Ru2FeSn in Fm-3m
functional: DFT (PBEsol)
bulk modulus: 225 GPa